Relaxed structures from a DFT study of interstitial O near the interface of amorphous Al2O3 on amorphous In3GaZn2O8

They can include metastable forms and reference structures, such as a clean host or a free molecule. Learned potentials proposed many of the starting structures, and made any amorphous part.

A periodic cell (Al104Ga20In60O317Zn40, charge -2), relaxed in HSE06:
541
Lattice="11 11 0 -11 11 0 0 0 26.1985" pbc="T T T"
O 7.519 9.43 0.239
O 0.422 10.101 0.214
O 0.352 21.113 0.213
In -2.678 3.497 0.294
O -3.464 9.398 0.288
In -2.69 14.52 0.293
In 2.594 3.743 0.605
O -5.433 7.116 0.627
O 5.572 7.147 0.612
In 2.567 14.742 0.614
Zn 6.862 11.168 0.808
Zn -7.464 11.342 0.792
Zn 3.581 11.355 0.767
Zn -4.115 11.13 0.881
O -1.697 5.156 0.988
O -1.719 16.171 1.027
Ga -5.239 16.258 1.03
In 3.511 7.452 1.092
In -1.604 9.106 1.121
O -5.026 14.154 1.145
O 5.966 14.172 1.136
Ga 5.748 16.232 1.051
In 3.49 18.443 1.097
In -1.636 20.121 1.112
O 1.361 7.723 1.164
O 1.332 18.736 1.161
O 3.885 5.205 1.406
In 0.15 6.018 1.423
O 3.87 16.194 1.416
In 0.12 17.034 1.423
Zn 0.049 2.479 1.577
Zn 0.053 13.469 1.557
O -1.825 2.279 1.706
O 3.292 9.684 1.738
O -1.811 13.296 1.701
O -7.732 9.671 1.758
O -7.695 13.045 1.936
O 3.301 13.043 1.917
Zn -9.672 9.714 1.952
Zn 1.356 9.719 1.961
O 1.067 4 2.272
O 1.067 14.983 2.282
O -1.547 7.483 2.427
O -1.566 18.506 2.433
O -5.165 11.091 2.522
O 5.838 11.116 2.457
O -2.15 10.526 2.576
O 8.844 10.528 2.587
O -10.147 11.838 2.556
O 0.862 11.83 2.555
Zn -2.511 5.701 2.671
Zn -2.53 16.716 2.697
O -4.444 5.625 2.753
In -5.642 13.118 2.792
In 5.35 13.127 2.781
O -4.468 16.642 2.758
O 3.946 7.268 3.149
O -7.068 7.255 3.15
Zn 4.137 5.161 3.401
Zn 4.1 16.156 3.41
Zn -2.141 2.724 3.529
Ga -0.662 11.126 3.47
Ga 10.334 11.125 3.477
Ga -8.663 12.551 3.474
Ga 2.34 12.559 3.468
Zn -2.135 13.727 3.522
O 0.584 6.515 3.619
In -6.72 9.453 3.577
O 0.24 9.464 3.626
In 4.28 9.463 3.568
O 0.572 17.515 3.615
O 0.241 20.47 3.634
O -1.552 4.501 4.018
O -3.835 12.96 3.961
O 7.153 12.962 3.953
O -1.56 15.504 4.028
Ga -0.8 7.726 4.123
Ga -0.805 18.739 4.121
O -4.857 8.907 4.218
O 6.145 8.933 4.205
In -3.741 10.688 4.191
In 7.262 10.704 4.172
O -6.269 14.503 4.197
O 4.724 14.505 4.193
In 0.655 4.442 4.307
Zn 2.341 7.105 4.282
O -7.52 11.335 4.304
O 3.509 11.355 4.287
In 0.644 15.438 4.308
Zn 2.325 18.104 4.287
O -0.983 1.488 4.613
In -4.566 6.876 4.568
In 6.431 6.9 4.571
O -0.973 12.486 4.612
O 2.68 5.271 4.824
O 2.663 16.27 4.84
O 1.766 2.589 4.887
O 1.77 13.584 4.892
O -2.46 7.135 5.024
O -2.464 18.143 5.023
O -8.054 8.696 5.224
O 2.944 8.71 5.216
Zn 1.181 9.495 5.373
Zn 1.193 20.5 5.373
O -2.194 10.171 5.618
O 8.806 10.174 5.616
In -4.687 13.885 5.624
In 6.309 13.882 5.622
O -4.141 4.989 5.687
O -4.146 15.997 5.684
O -0.166 8.112 5.892
O -0.159 19.112 5.891
Zn -6.692 11.506 6.045
O -4.671 11.492 5.993
Zn 4.312 11.516 6.043
O 6.333 11.499 5.992
In -2.038 4.988 6.051
In -2.042 15.994 6.053
In 3.128 3.882 6.204
In 3.12 14.882 6.218
O 0.108 4.871 6.279
O -5.834 6.926 6.261
O 5.167 6.949 6.262
O 0.109 15.861 6.284
Zn 1.17 1.595 6.524
In 9.157 12.05 6.488
In -1.838 12.054 6.481
Zn 1.165 12.593 6.524
O -6.485 13.388 6.61
O 4.517 13.395 6.621
O -2.881 13.95 6.748
O -2.89 2.944 6.755
In -2.128 8.401 6.84
In -2.12 19.408 6.841
O -9.831 10.66 6.869
O 1.171 10.659 6.865
Zn 0.373 6.585 7.062
In -7.104 8.248 7.112
In 3.889 8.27 7.106
Zn 0.374 17.58 7.057
Zn -5.144 5.47 7.317
Zn -5.143 16.481 7.309
O -0.399 2.042 7.482
O -0.395 13.021 7.506
O -1.649 6.417 7.647
O -6.683 10.277 7.593
O 4.31 10.298 7.6
O -1.648 17.42 7.64
O 2.124 2.838 7.742
O 2.127 13.824 7.752
O 1.782 7.772 7.855
O 1.789 18.758 7.857
O -3.826 8.738 7.979
O 7.163 8.745 7.954
In -4.56 10.754 7.991
In 6.437 10.763 7.996
O 4.173 4.716 8.072
O 4.167 15.709 8.088
Ga 0.934 9.476 8.221
Ga 0.935 20.464 8.215
O -2.64 11.553 8.385
O 8.362 11.553 8.402
In -7.003 13.536 8.693
In 3.998 13.533 8.712
O -0.816 9.155 8.791
In -3.214 13.782 8.844
O -0.813 20.141 8.784
O -4.18 4.815 8.918
O -5.041 12.723 8.903
O 5.948 12.709 8.932
In 7.77 13.77 8.851
O -4.171 15.823 8.911
In 0.358 3.007 9.102
In 0.378 14.009 9.112
O -6.623 8.022 9.213
O 4.356 8.036 9.205
Zn -2.37 5.59 9.252
Zn -2.359 16.597 9.252
O -1.575 3.832 9.704
O -1.551 14.844 9.695
Zn 2.271 7.518 9.801
In 6.544 8.145 9.843
O -9.172 9.632 9.83
O 1.827 9.651 9.835
In -7.038 10.083 9.849
Zn 2.262 18.506 9.81
In -4.45 8.152 9.88
In 3.964 10.097 9.862
O -7.718 12.037 9.942
In 4.81 5.207 10.039
O 3.286 12.053 9.995
In 4.804 16.202 10.052
O -4.925 10.185 10.16
O 6.074 10.167 10.167
In -1.721 11.097 10.166
In 9.271 11.089 10.193
O -0.11 1.297 10.312
Ga -0.864 8.072 10.341
O -0.107 12.309 10.337
Ga -0.852 19.069 10.345
O 1.79 3.782 10.37
O -2.506 7.204 10.404
O 1.82 14.777 10.382
O -2.507 18.222 10.379
O 0.511 6.929 10.613
Zn -9.458 11.437 10.646
O 0.512 17.912 10.627
Zn 1.538 11.441 10.685
O -6.42 14.261 10.696
O 4.602 14.253 10.723
Zn -5.044 12.607 10.879
Zn 5.941 12.63 10.937
O -3.021 12.685 10.86
O 7.958 12.672 10.879
O 3.19 6.321 11.039
O 3.197 17.323 11.047
O -5.008 6.508 11.122
O 5.981 6.533 11.101
O -1.172 9.537 11.514
O -1.14 20.532 11.521
Ga -8.047 13.838 11.561
Ga 2.961 13.823 11.583
In 1.38 5.346 11.819
In -1.818 2.967 11.884
In -1.787 13.984 11.863
In 1.414 16.339 11.856
O -7.278 9.533 12.005
O 3.715 9.542 12.02
Zn -3.151 17.451 12.127
Zn -3.154 6.427 12.153
In -6.524 7.478 12.29
In 4.453 7.487 12.283
O -8.907 12.364 12.284
O 2.075 12.367 12.328
O -0.177 3.992 12.39
O -0.117 14.949 12.411
O -3.06 15.571 12.505
O -3.08 4.554 12.587
O -5.652 12.216 12.631
O -4.772 8.539 12.697
O 5.372 12.193 12.713
O 2.85 4.153 12.839
O 6.195 8.51 12.753
Zn -5.481 10.332 12.803
Zn 5.531 10.307 12.85
O 2.907 15.146 12.855
O -0.996 1.381 13.274
Ga -1.102 9.02 13.306
O -1.01 12.416 13.322
Ga -1.075 19.99 13.318
O -2.312 7.621 13.493
O -2.313 18.629 13.456
Ga 0.822 1.449 13.57
Ga 0.812 12.47 13.627
O 0.598 8.423 13.737
In -8.543 9.438 13.652
In 2.453 9.464 13.669
O 0.621 19.384 13.754
O 0.83 5.705 13.956
O 3.384 7.535 14.006
O -5.331 14.987 14.048
O 0.863 16.69 13.979
O 3.432 18.549 14.012
Al -0.071 4.237 14.112
Ga -5.138 13.149 14.095
Al -0.071 15.24 14.132
Ga 5.933 13.025 14.226
O 5.701 14.863 14.25
Al -3.467 15.294 14.209
Al -3.474 4.224 14.279
Zn 3.851 4.589 14.323
O 7.737 13.416 14.448
O -3.338 13.479 14.415
Zn 3.85 15.397 14.431
O -9.671 10.959 14.528
In 7.116 8.43 14.627
In -3.889 8.495 14.597
O 1.346 10.98 14.573
O 0.871 2.888 14.711
O -4.625 10.439 14.652
O 6.382 10.409 14.707
O -1.581 9.982 14.836
O 0.848 13.893 14.795
Al 0.71 7.107 14.924
O 9.426 9.93 14.854
O -1.625 15.561 14.862
O -1.59 4.528 14.954
Al 0.734 18.08 14.97
In -1.957 12.125 15.206
In 9.149 12.068 15.213
O -3.729 5.727 15.347
O -3.729 16.793 15.272
O -7.959 9.399 15.717
O 3.032 9.392 15.732
O -5.853 12.569 15.732
O -0.83 7.267 15.844
O 4.015 5.782 15.9
Al -2.033 5.951 15.937
Al 3.61 7.632 15.867
Al -7.36 7.652 15.867
O 4.091 16.811 15.925
O -0.821 18.241 15.852
O -5.365 7.72 15.966
O 5.589 7.666 15.971
O 5.305 12.547 15.952
Al -2.033 16.908 15.965
O 2.92 3.539 16.229
O 1.876 6.874 16.187
Al -9.223 10.526 16.239
Al -4.932 11.107 16.225
O 3.134 14.538 16.2
O 1.944 17.873 16.204
Al 5.78 5.819 16.346
Al -1.247 8.979 16.298
Al 1.794 10.551 16.285
Al 6.18 11.021 16.32
Al -1.263 19.934 16.329
Al -5.21 5.887 16.425
Al 1.178 2.65 16.469
O -2.929 8.546 16.636
Al 1.016 13.679 16.567
O -0.65 2.076 16.68
Al 2.342 5.2 16.691
O 8.044 8.451 16.657
O -0.826 13.203 16.738
Al 2.458 16.179 16.705
O 7.852 11.393 16.812
O -3.29 11.503 16.808
Al -6.538 13.843 16.806
O -9.044 12.133 16.868
O 1.893 12.189 16.909
Al 4.589 13.869 16.947
O -5.285 15.101 16.896
O 0.273 20.706 16.939
O 0.262 9.726 16.953
O 0.594 4.303 17.058
O 0.827 15.375 17.079
O 5.771 15.196 17.242
O 5.491 9.826 17.42
O -5.515 9.914 17.392
Al -1.22 3.567 17.459
O -2.114 5.141 17.505
Al 6.494 8.209 17.528
Al -4.47 8.342 17.496
O -2.113 16.139 17.5
Al -1.652 14.489 17.638
O -7.131 7.816 17.872
O 3.792 7.775 17.856
O 8.046 13.879 17.881
O -4.347 6.45 17.973
O -4.516 17.315 18.01
Al -3.713 4.462 18.138
O -3.275 13.875 18.082
O -8.417 10.28 18.242
O 2.562 10.299 18.195
O -6.826 12.873 18.213
Al 4.053 9.421 18.34
O 2.482 5.33 18.436
Al -6.899 9.467 18.384
Al -3.223 12.184 18.444
Al 7.923 12.219 18.367
O 4.166 13.032 18.429
Al -4.355 15.304 18.439
O 2.639 16.334 18.468
Al 0.806 9.631 18.692
Al -8.433 12.139 18.683
Al 2.482 12.164 18.713
Al 0.836 20.627 18.676
O 1.431 2.574 18.835
O 1.345 13.591 18.851
Al 2.733 18.001 18.941
Al 2.694 6.967 18.968
Al 1.145 15.417 19.018
Al 1.088 4.374 19.105
O 1.317 18.994 19.134
O -0.803 3.497 19.25
O 1.314 8.014 19.182
O 6.459 11.606 19.169
O 6.795 8.491 19.269
O -4.202 8.616 19.253
O -0.859 9.094 19.315
O -4.641 11.676 19.334
O -0.945 14.457 19.276
O -0.836 20.103 19.284
O -1.731 11.851 19.374
O 9.336 11.89 19.39
O 0.005 5.754 19.498
O -5.744 14.906 19.49
O 0.037 16.718 19.513
Al -0.095 1.851 19.572
O -10.214 11.206 19.599
O 0.75 11.219 19.586
Al -0.175 12.865 19.596
Al -3.81 6.887 19.696
Al -3.783 17.742 19.738
Al -5.954 13.054 19.817
O -3.484 4.733 19.891
Al -0.346 7.447 19.945
Al 5.039 12.537 19.93
O -3.436 15.814 19.943
Al -0.326 18.435 19.918
Al -1.592 5.061 20.035
Al -1.596 16.058 20.034
O -2.104 6.834 20.068
O 4.505 9.382 20.127
O -2.057 17.853 20.059
O -6.476 9.396 20.177
Al 6.362 9.97 20.289
Al -4.678 10.079 20.33
Al -1.557 10.341 20.303
Al 9.486 10.353 20.276
O 3.333 11.884 20.382
O -7.515 12.048 20.386
O 3.431 6.779 20.55
O 3.402 17.837 20.555
O -5.13 6.378 20.784
O 1.83 4.319 20.899
O 5.934 6.393 20.942
O 5.864 13.858 20.919
O 1.874 15.309 20.869
O -3.061 10.174 21.118
O 7.963 10.208 21.061
Al -5.009 15.507 21.146
O 0.439 1.908 21.315
Al -6.194 7.789 21.304
Al 4.834 7.754 21.29
O 0.411 12.91 21.315
O -4.993 13.651 21.265
Al 6.095 15.666 21.28
O 5.543 11.384 21.385
Al 3.768 10.48 21.476
Al -7.162 10.631 21.497
Al -10.069 11.195 21.489
Al 0.921 11.196 21.491
Al 2.97 5.473 21.64
O 0.157 7.424 21.65
O 2.054 9.834 21.557
O -8.871 9.915 21.584
Al 2.938 16.516 21.614
O 0.189 18.455 21.622
O -1.237 4.687 21.738
O -5.401 11.112 21.675
O -0.615 10.407 21.774
O 10.399 10.403 21.763
O -1.243 15.674 21.76
O 6.142 8.827 21.948
O -4.775 8.564 22.048
Al 1.414 3.093 22.094
Al 1.389 14.114 22.064
O 4.323 4.497 22.242
Al 6.413 12.725 22.237
O 4.358 15.598 22.199
Al 1.712 8.147 22.396
Al -4.497 12.48 22.403
Al 1.729 19.164 22.404
Al 0.166 5.758 22.572
O -7.383 8.249 22.611
O 3.629 8.29 22.574
Al 7.565 9.523 22.634
Al 0.144 16.773 22.559
Al -3.459 9.445 22.676
O 8.104 13.173 22.677
O -3.859 4.806 22.803
O 1.938 6.319 22.793
O -2.817 13.062 22.813
O -3.887 15.715 22.823
O 1.919 17.314 22.794
Al -2.298 3.903 22.905
Al -2.33 14.844 22.914
O -8.238 13.348 23.008
O 2.78 13.407 22.963
O 0.697 4.061 23.315
O 3.954 10.911 23.295
O 0.711 15.071 23.311
O -7.118 10.871 23.411
O -1.997 8.831 23.478
Al -0.542 9.947 23.457
O -10.063 11.408 23.504
O 1.003 11.418 23.451
Al -6.808 14.275 23.504
Al 4.126 14.418 23.502
O -2.014 19.876 23.461
Al -0.539 20.99 23.461
O 7.023 10.996 23.61
O -3.92 10.91 23.731
O 5.563 13.378 23.667
O -5.433 13.162 23.806
O 0.766 8.791 23.88
Al -8.426 11.844 23.938
Al 2.636 11.884 23.87
O 0.753 19.803 23.877
O -0.86 5.956 23.994
O -0.83 17.012 23.989
O -6.003 6.39 24.146
O 5.022 6.428 24.091
Al -4.452 5.718 24.232
Al -6.877 7.859 24.225
Al 4.12 7.866 24.199
Al 8.332 12.232 24.215
Al -4.447 16.694 24.185
Al 5.371 10.751 24.343
Al -2.621 12.139 24.325
Al -5.647 10.752 24.382
O -1.723 3.508 24.541
Al -1.702 7.363 24.485
Al -1.712 18.39 24.457
O -1.167 11.215 24.629
O 9.75 11.272 24.587
O -1.703 14.562 24.581
O -3.419 7.051 24.842
O -5.64 9.041 24.84
O 5.36 9.058 24.8
O -3.429 18.07 24.785
Al -0.015 4.05 24.907
Al 0.003 15.054 24.9
O -6.971 14.333 25.295
O 4.003 14.383 25.281
Al 0.433 0.686 25.379
O 2.818 8.04 25.357
Al 0.517 11.663 25.354
O 2.802 19.034 25.37
O -4.407 4.563 25.575
O 2.338 11.733 25.555
O -8.74 11.771 25.625
O 7.426 12.758 25.637
Al 5.672 13.577 25.587
O -4.388 15.623 25.611
Al 0.995 19.432 25.643
Al 1.025 8.435 25.651
O -3.54 12.702 25.721
Al -5.34 13.466 25.656
O 0.292 2.424 25.81
Al -4.465 8.143 25.814
Al 6.537 8.147 25.77
O 5.168 11.732 25.815
O 0.373 13.408 25.795
O -0.751 7.856 25.871
O -5.829 11.655 25.924
O -0.783 18.87 25.866
O 1.072 4.97 25.981
O 1.056 15.981 25.997
